DFT results

| compound | symmetry | case | theory | result |
|---|---|---|---|---|
| 4H-SiC | P63mc | S on C's site next to vanadium (V, which isn't a vacancy) on Si's site, 4H polytype, charge +3, C3v symmetry, atom: the defect's S, with 3 Si and 1 V as neighbours | RPBE at r²SCAN's lattice | ωE (stiffest axis, all other atoms clamped) 394 cm⁻¹ |
| BN | F-43m | Si on B's site next to interstitial H, charge 0, C3v symmetry, atom: the defect's H, with 1 Si and 3 B as neighbours | r2SCAN | ωE (stiffest axis, all other atoms clamped) 2665 cm⁻¹; single-atom vibrational frequency along the axis of intermediate stiffness with all other atoms frozen 1787 cm⁻¹; lowest vibrational wavenumber from the single-atom partial Hessian (all other atoms frozen) 1784 cm⁻¹ |